Computed values

Within HSE06-D3(BJ)//r²SCAN+rVV10, the etch step (*N)2(*NH)SiBr + HF(g) → (*N)2(*NH)SiF + HBr(g) (HF replacing Br) on β-Si3N4(0001) slab capped with 6.0 NH2/nm² and 6.0 NH/nm² (A_cell = 1.50 nm²) (remark: not checked against measurements) is found to have an adsorption energy before reaction (negative if bound) of -0.76 eV.
The etch step (*O)SiF3 + F(g) → *O• + SiF4(g) (F• breaking the last Si-O back bond, from the Si side; once the site has reacted with 1 HF) on amorphous SiO2 surface with an F coverage of 4.1 nm⁻² (initial Si site coordination: 3 F at 1.56/1.56/1.57 Å + 1 O at 1.60 Å, A_cell = 1.45 nm²) was studied in HSE06-D3(BJ)//r²SCAN+rVV10 with a ωB97M-V cluster correction (remark: not checked against measurements; one patch of a glass that a learned potential made; one site of one small amorphous model; the surface is metastable, as it has a lower form), where its adsorption energy before reaction (negative if bound) equals -0.01 eV, its reaction energy (from the separated reactants to the separated products) equals -0.53 eV, its reaction energy (from the separated reactants to the adsorbed products, before desorption) equals -0.82 eV and its desorption energy of the gaseous product equals 0.29 eV.
The reaction GeH4(g) → GeH3* + H* (dissociative adsorption) at the two atoms of one dimer (bare Si and bare Si) on 3C-SiC(001) (2×1), H-covered apart from the site (in-plane supercell area 1.52 nm²) was studied in HSE06-D3(BJ)//r²SCAN+rVV10 (remark: not checked against measurements), where its adsorption energy before reaction (negative if bound) equals -0.71 eV and its reaction energy (from the separated reactants to the product) equals -3.48 eV.
The ligand transfer F* + SiCl(CH3)3 → Cl* + SiF(CH3)3, which hands Cl to a top In atom (originally bonded to 6 F) on InF3(01-12) (1.17 nm² slab cell) was studied in r²SCAN+rVV10 (remark: not checked against measurements), where its adsorption energy before reaction (negative if bound) equals -0.48 eV, its reaction energy (from the separated reactants to the separated products) equals -0.71 eV, its reaction energy (from the separated reactants to the adsorbed products, before desorption) equals -1.29 eV and its desorption energy of the gaseous product equals 0.58 eV.
The etch step (*C)CH3 + H(g) → *C• + CH4(g) (H• breaking the last C-C back bond; once the site has reacted with 2 H2) on diamond(100)-(2×1), with one H on each dimer atom (1.01 nm² cell) was studied in ωB97M-V//r²SCAN+rVV10 with a CCSD(T) cluster correction (remark: not checked against measurements), where its adsorption energy before reaction (negative if bound) equals 0.00 eV.
Within HSE06-D3(BJ)//r²SCAN+rVV10 with a ωB97M-V cluster correction, the etch step (*Si)2(*SiI)SiI + HF(g) → (*Si)2SiIF + *SiHI (HF breaking the Si-Si dimer bond) on I/Si(100)-(2×1) with I-Si-Si-I dimers (A_cell = 1.18 nm²) (remark: not checked against measurements; includes the strain of a crowded layer) is found to have an adsorption energy before reaction (negative if bound) of -0.20 eV and a reaction energy (from the separated reactants to the product) of 0.14 eV.
Within r²SCAN+rVV10, the reaction GeH3CH3(g) → GeH2CH3* + H* (dissociative adsorption) at neighbouring atoms of two dimers in one row (bare Ge and bare Ge) on bare germanium (001) wafer surface, 2×1 reconstructed (in-plane supercell area 2.56 nm²) (remark: not checked against measurements) is found to have an adsorption energy before reaction (negative if bound) of -0.57 eV and a reaction energy (from the separated reactants to the product) of -1.54 eV.
The ligand transfer F* + CH3OH → OCH3* + HF, which hands OCH3 to a top Zn atom (originally bonded to 4 F and 1 O) on fluorinated wurtzite ZnO(10-10) with 11.9 F/nm² (1.34 nm² slab cell) was studied in RPBE//r²SCAN+rVV10 (remark: not checked against measurements; the surface is metastable, as it has a lower form), where its adsorption energy before reaction (negative if bound) equals 0.01 eV, its reaction energy (from the separated reactants to the separated products) equals 0.20 eV, its reaction energy (from the separated reactants to the adsorbed products, before desorption) equals 0.22 eV and its desorption energy of the gaseous product equals -0.02 eV.